Simulation summary

Task: estimate the r2SCAN+rVV10 result for zinc-blende ZnTe(110) with a tetragonal Ni₃P(110) overlayer.
Answer: shortest distance across 2.38 Å and interface dipole 0.47 eV

Q: What does r2SCAN with HSE06 band edges give for the Hf₂Si/Si(111) interface, with P segregated at the interface (remark: this method failed its lab check)?
A: The electron barrier is 0.45 eV and the hole barrier is 0.67 eV.

Task: estimate the r2SCAN+rVV10 result for tetragonal CaMoO₄(112) with a monoclinic LuNbO₄(010) overlayer.
Answer: work of separation 0.91 J/m², shortest distance across 2.30 Å and interface dipole 0.37 eV

Q: What does r2SCAN+rVV10 with HSE06 band edges give for a cubic CaO(100)/rhombohedral GeTe(112̄0) stack?
A: The valence offset (film less substrate) is -2.11 eV and the conduction offset (film less substrate) is 2.49 eV.

Task: estimate the HSE06 result for Pd(001) contact on GaN(0001) with Ga replaced by Ge at the interface (1.42×10¹⁴/cm²) (remark: the cell has a built-in field; a lone dopant may differ; an idealized interface; the same calculation in r2SCAN failed its lab check on Si and Ge).
Answer: electron barrier 1.71 eV and hole barrier 1.48 eV

Q: What does r2SCAN give for In in place of Ga at the interface of Pd(001) on GaN(0001) (1.42×10¹⁴ per cm²) (remark: an idealized interface; this method failed its lab check on Si and Ge)?
A: The segregation energy (from the interior of GaN) is -0.98 eV and the shift of the electron barrier (doped less clean) is 0.12 eV.

Q: What does r2SCAN+rVV10 give for Fd-3m LaMg2(111) on P63/mmc LaSeF(10-12) (remark: this method failed a lab check: work of separation)?
A: The work of separation is 1.23 J/m².

Q: What does r2SCAN+rVV10 give for the Rh(111)/1L-SnSe contact?
A: The unrelaxed work of separation is 1.830 J/m², the spacing is 2.317 Å, the work function of the contact is 5.225 eV and the change of vacuum level on adding the sheet is -1.221 eV.

Q: What does r2SCAN+rVV10 with HSE06 band edges give for an orthorhombic BaCl₂(101)/enargite Cu₃AsS₄(110) stack?
A: The valence offset (film less substrate) is -2.60 eV and the conduction offset (film less substrate) is 2.68 eV.

Q: What does a dielectric-dependent hybrid with spin–orbit coupling give for the BiLu0.5Sc0.5O3/Pb0.5Sr0.5SnO3 heterojunction on BiLu0.5Sc0.5O3(001)?
A: The hole barrier from the first layer into the second is 0.340 eV, the calculated first layer's gap is 3.556 eV and the calculated second layer's gap is 3.211 eV.

Task: estimate the r2SCAN+rVV10 result for Fd-3m LaMg2(111) on C2/c CaAl4O7(100).
Answer: shortest distance across 2.14 Å and interface dipole 1.36 eV

Task: estimate the r2SCAN+rVV10 with HSE06 band edges result for the cubic TiRu(100)/zircon-type HfSiO₄(110) contact (remark: this method failed a lab check: a barrier's change between two metals on one substrate).
Answer: electron barrier 1.94 eV and hole barrier 5.35 eV

Q: What does r2SCAN+rVV10 give for RuAl(110) on Mo-ended Mo3Si(110) (A15 structure)?
A: The work of separation is 4.39 J/m², the work of adhesion (at most twice the metal's surface energy) is 4.39 J/m², the contact angle is 51 degrees and the spacing is 1.85 Å.

Q: What does r2SCAN give for the K/AlN(0001̄) interface?
A: The interface energy is 2.24 J/m².

Q: What does HSE06 with spin–orbit coupling give for MgSe0.75Te0.25/Zn0.9375Cd0.0625Te on ZnTe(001)?
A: The electron barrier from the first layer into the second is 0.200 eV, the hole barrier from the first layer into the second is -1.214 eV, the calculated first layer's gap is 2.929 eV and the calculated second layer's gap is 1.915 eV.

Task: estimate the r2SCAN+rVV10 result for Cu(111) on top of YTaO₄(010).
Answer: spacing 2.17 Å